Computed values

[DFT-PBE] Co2NiPtSi8 [I4/mmm] (remark: doubtful: it includes the strain energy of another functional's geometry): energy of mixing from CoNiSi4 and CoPtSi4 in the P4/mmm structure = 9.497 meV/atom